Calculated properties

When Sn3Be3Se4Te2 (space group No. 156) is calculated with WC (remark: doubtful: it includes the strain energy of another functional's geometry), the formation energy is -0.30 eV per atom.